Calculated properties

At the PBEsol ΔSCF on r2SCAN+rVV10 geometries level, a surface W atom (bonded to H and 10 W, and to C of the adsorbate; level with the adsorbate-free surface's top heavy atom; one of 3 alike) beside reacted AlMe3 (split into CH3Al (on W) and 2 × CH3 (on W)) on bare W(110) (coverage 0.88 per nm²) (remark: its lab check passed, but had no case like this; other products may be lower) shows a core-level W 4f7/2 binding energy (from the Fermi level, calibrated to one measured line) of 31.24 eV and a core-level W 4f7/2 binding-energy shift (relative to the substrate's own line) of -0.15 eV. At the r2SCAN ΔSCF on r2SCAN+rVV10 geometries level, a W atom (bonded to 6 F, and to Ru of the surface) of intact adsorbed WF6 on pristine Ru(0001) (coverage 0.99 per nm²) (remark: its lab check passed, but had no case like this; its calibration, in a metal, may not carry over; less sure for a transition metal in a compound) shows a core-level W 4f7/2 binding energy (from the Fermi level, calibrated to one measured line) of 34.04 eV. According to r2SCAN ΔSCF on r2SCAN+rVV10 geometries, a W atom (bonded to 6 F, and to N of the surface) of intact adsorbed WF6 on pristine TiN (100) facet (coverage 0.86 per nm²) (remark: its lab check passed, but had no case like this; its calibration, in a metal, may not carry over; less sure for a transition metal in a compound) has a core-level W 4f7/2 binding energy (from the Fermi level, calibrated to one measured line) of 33.74 eV. At the PBEsol ΔSCF on r2SCAN geometries level, a W atom (bonded to 2 O at 2.10 to 2.33 Å and 8 W at 2.70 to 3.29 Å; in the electrode's outer plane) in a stack of amorphous HfO$_{2}$ film between (110)-oriented tungsten electrodes (remark: atoms' shifts narrowly missed their lab check; one small model of the interface; the stack has a lower, rebuilt form) shows a core-level W 4f7/2 binding energy (from the Fermi level, calibrated to one measured line) of 31.53 eV, a core-level W 4f binding-energy shift (relative to the mean line inside the electrode) of 0.40 eV, an initial-state part of the W 4f shift (relative to the mean line inside the electrode) of 0.58 eV and a final-state (screening) part of the W 4f shift (relative to the mean line inside the electrode) of -0.18 eV. At the PBEsol ΔSCF on r2SCAN geometries level, a W atom (bonded to 1 O at 2.00 Å and 9 W at 2.65 to 3.32 Å; in the electrode's outer plane that the polarization points away from) in a stack of W(001)/orthorhombic Hf$_{0.5}$Zr$_{0.5}$O$_{2}$/W(001) stack (remark: atoms' shifts narrowly missed their lab check; one small model of the interface) shows a core-level W 4f7/2 binding energy (from the Fermi level, calibrated to one measured line) of 30.98 eV, a core-level W 4f binding-energy shift (relative to the mean line inside the electrode) of -0.05 eV, an initial-state part of the W 4f shift (relative to the mean line inside the electrode) of 0.16 eV and a final-state (screening) part of the W 4f shift (relative to the mean line inside the electrode) of -0.21 eV. According to r2SCAN ΔSCF, a W atom (bonded to 14 W at 2.72 to 3.17 Å; 4.4 Å into the electrode from the electrode's outer plane) in a stack of amorphous SiO2 between W(110) electrodes with 1.8 more O per nm² (remark: atoms' shifts narrowly missed their lab check; one small model of the interface; the stack has a lower, rebuilt form) has a core-level W 4f7/2 binding energy (from the Fermi level, calibrated to one measured line) of 31.11 eV and a core-level W 4f binding-energy shift (relative to the mean line inside the electrode) of 0.00 eV.